{"compound": "rutile SnO2", "system": "substitutional Re on the Sn site, M_tot = 1 μ_B at q = +2, M_tot = 2 μ_B at q = +1", "method": "r2SCAN", "remark": "such barriers missed their lab check, and real ones can be far lower", "classical capture barrier from the configuration-coordinate curves (electron capture at charge +2) [eV]": 0.00, "Marcus capture barrier (electron capture at charge +2) [eV]": 0.00, "classical capture barrier from the configuration-coordinate curves (hole capture at charge +1) [eV]": 0.06, "Marcus capture barrier (hole capture at charge +1) [eV]": 0.06}
{"compound": "4H-SiC", "space_group": "P63mc", "system": "As-vacancy pair (As_Si–V_Si), on the hexagonal site of Si and the quasi-cubic site of Si, net spin 1 μB at charge -2 and 0 μB at charge -3, in a metastable form at charge -2", "method": "r2SCAN", "remark": "such barriers missed their lab check, and real ones can be far lower", "classical capture barrier from the configuration-coordinate curves (electron capture at charge -2) [eV]": 0.01, "Marcus capture barrier (electron capture at charge -2) [eV]": 0.01}
{"compound": "the reaction Ru(hfac)2(CO)2(g) + SiH4(g) → Ru(s) + SiH3OC(CF3)(CHC(CF3)(O))(g) + Hhfac(g) + 2 CO(g)", "system": "Hhfac: hexafluoroacetylacetone (enol), hfac: hexafluoroacetylacetonate", "method": "ωB97M-V with measured sublimation enthalpies", "remark": "this method missed its lab check", "reaction enthalpy at 298 K [eV]": 0.54}
{"compound": "tetragonal polymorph of HfO2 (P42/nmc) with 12.5% of its cation sites taken by Y and 6.25% by W", "system": "stress-free, one quasi-random Hf26Y4W2O64 cell", "method": "r2SCAN+rVV10", "remark": "this method missed its lab check; the tetragonal cell is distorted, and is tetragonal only on average", "energy relative to the polar Pca21 phase [meV per formula unit]": -0.8}
{"compound": "Re", "space_group": "P63/mmc", "system": "Li migration by the vacancy mechanism, on Re's site, paired with a vacancy of Re", "method": "PBEsol on r2SCAN geometries", "remark": "the same calculation in r2SCAN missed its lab check on differences between solutes", "activation energy of diffusion with equilibrium vacancies [eV]": 5.05, "activation energy of diffusion at a fixed vacancy concentration [eV]": 1.56}
{"compound": "Si(100)-(2×1):H (one H per dimer atom)", "system": "reaction Si-H* + Ge2H6 → Si-GeH3* + GeH4 (ligand exchange on a hydrogen-ended surface; GeH3 = germyl), 1.18 nm² cell", "method": "RPBE//r2SCAN+rVV10", "remark": "not checked against measurements", "activation barrier (from the adsorbed state) [eV]": 2.24, "transition-state energy (relative to the separated reactants) [eV]": 2.62, "reverse barrier (from the adsorbed products) [eV]": 1.16, "overall barrier (largest rise from any state to a later one, desorption included) [eV]": 2.62}
{"compound": "amorphous gallium zinc oxide with an atomic Ga:Zn ratio of 2:1", "system": "Zn atom (bonded to 4 O; 3.43 Å from the defect) at an O vacancy holding one H (charge -1; as H on metal; the missing O was bonded to 3 Ga; nearest metals Ga at 1.7 Å, Ga at 1.8 Å, Ga at 2.2 Å, Zn at 2.9 Å and Ga at 3.1 Å)", "method": "LAK on r2SCAN geometries", "remark": "such values missed their lab check; a learned potential made the glass; metals trap two of the electrons", "quadrupole coupling C_Q of ⁶⁷Zn [MHz]": 23.1}
{"compound": "HI* → H* + I* on PF3-precovered Ir(111) (2.9 PF3/nm²)", "system": "1.03 nm² cell", "method": "harmonic transition-state theory on r2SCAN+rVV10//rev-vdW-DF2", "remark": "the same calculation in rev-vdW-DF2 missed its lab check on clean surfaces' barriers; the saddle is mainly another motion than the bond's breaking", "log10 of the forward rate constant in s⁻¹ (200 °C)": 11.9, "log10 of the forward rate constant in s⁻¹ (300 °C)": 12.0, "log10 of the forward rate constant in s⁻¹ (400 °C)": 12.1, "log10 of the backward rate constant in s⁻¹ (300 °C, per site at unit coverages)": -3.5}
{"compound": "Ti5Si3", "space_group": "P63/mcm", "system": "Mn5Si3-type structure, in tension along [2-1-10], other stresses relaxed", "method": "r2SCAN", "remark": "this method missed its lab check; run without spin, though a magnetic state lies lower at the highest stress", "ideal tensile strength (first peak of the true stress) [GPa]": 28.9, "ratio of the ideal strength to the Young's modulus": 0.115}
{"compound": "amorphous indium gallium oxide with an atomic In:Ga ratio of 1:1", "system": "In atom (bonded to 5 O at 2.09 to 2.20 Å), defect-free, quenched sample 6", "method": "LAK on r2SCAN geometries", "remark": "such values missed their lab check, which had only other elements; a learned potential made the glass", "quadrupole coupling C_Q of ¹¹⁵In [MHz]": 177}
{"compound": "β-Si3N4(10-10) surface bearing 4.5 NH2 and 4.5 NH per nm², with 4.5 HCl per nm² adsorbed", "system": "reaction HCl(g) → HCl(surface, split or whole), 1.32 nm² cell", "method": "HSE06//r2SCAN+rVV10", "remark": "not checked against measurements", "mean reaction energy (from zero up to this coverage) [eV]": -1.03, "mean reaction energy (from 3.0 per nm² up to this coverage) [eV]": -0.97}
{"compound": "GaAs", "system": "Ta dopant on a Ga site (Ta_Ga), charge +1, spin 1/2, about D2d symmetry, nucleus: As with 3 Ga at 2.48 to 2.50 Å and 1 Ta at 2.50 Å, 2.5 Å from the atom with the most spin, mean of 4 alike", "method": "DD-PBE0 on HSE06 geometries", "quadrupole coupling eQVzz/h of ⁷⁵As [MHz]": -75.6, "net spin on the atom (in its Voronoi cell) [electrons]": 0.011}
{"compound": "adlayer of atomic F on Al-terminated D023-ZrAl3(110)", "system": "1.47 nm² cell", "method": "r2SCAN+rVV10//rev-vdW-DF2", "remark": "not checked against measurements; the surface itself rearranges; may be far too high, as forms that rebuild the surface were set aside", "mean formation energy per adsorbate (14.3 per nm², against F2(g)) [eV]": -4.72, "mean formation energy per adsorbate (16.3 per nm², against F2(g)) [eV]": -4.69}
{"compound": "fluorinated monoclinic HfO2(-111), with 18.3 F per nm²", "system": "ligand transfer F* + TiCl4 → Cl* + TiFCl3, which hands Cl to a top Hf atom (originally bonded to 5 F and 3 O; already with 2 Cl in place of as many F; already 2.8 Å from its original site), 1.31 nm² cell", "method": "HSE06-D3(BJ)//r2SCAN+rVV10", "remark": "not checked against measurements; the starting surface has a lower form; the surface is metastable, as it has a lower form", "reaction energy (from the separated reactants to the separated products) [eV]": 0.18, "reaction energy (from the separated reactants to the adsorbed products, before desorption) [eV]": 0.33, "reaction energy (from the separated reactants to the separated products, in the surface's lowest form found) [eV]": -0.10}
{"compound": "shorted metal-ferroelectric-metal structure of Pca2_1 Hf0.5Zr0.5O2(001) with Ti-terminated TiN(111) as top and bottom electrodes", "system": "8 cation planes thick, ordered alloy, rock-salt TiN strained to fit the film, abrupt single-domain model, polarization counted from cubic fluorite, with Mo in place of the metal of the electrode's first plane at its top interface, at the top electrode", "method": "PBEsol with a finer k-mesh on r2SCAN+rVV10 geometries", "remark": "the same calculation in r2SCAN+rVV10 missed its lab check; includes any change in the interface's bonding", "change in the electron barrier on polarization switching (pointing away from the electrode minus toward it) [eV]": -0.55}
{"compound": "amorphous gallium zinc oxide with an atomic Ga:Zn ratio of 1:5", "system": "O atom (bonded to 1 Ga and 3 Zn at 1.89 to 2.06 Å), defect-free, quenched sample 7", "method": "r2SCAN with semicore states", "remark": "such values missed their lab check; a learned potential made the glass; the sign means little, as η is near 1", "quadrupole coupling C_Q of ¹⁷O [MHz]": 2.42}